Simulation summary

crystal & space group & case & theory & remark & result \\
\hline
CuGa3Ni4 & Cmmm, No. 65 & - & r²SCAN & - & net moment 0.00 μB per atom \\
manganochromite (Cr2MnO4) & - & (311) slab & r²SCAN & on (311), next to Cr & energy of H2's fragments side by side in r2SCAN -0.64 eV \\
Zn2V3AsO12 & P1 & - & r²SCAN & - & energy of formation -2.08 eV per atom \\
La2Ni3 & Cmcm, No. 63 & (010) slab & r²SCAN & - & surface energy 0.59 J/m² \\
chalcopyrite As2GeMg & - & - & the study of doping limits (r2SCAN+rVV10, against HSE06's band edges) & - & p-type doping limit above the valence-band top 0.14 eV; n-type doping limit below the conduction-band bottom 0.17 eV \\
H2S2Zn & Fdd2, No. 43 & - & r²SCAN & - & density 2.60 g/cm³; energy above competing phases 9 meV/atom; cohesive energy 2.90 eV/atom \\
SrRuIn4 & Pmma & (101) surface & r²SCAN & - & surface energy 0.88 J/m² \\
Cu7BeGe & Cm & (100) surface & r²SCAN & - & surface energy 1.38 J/m² \\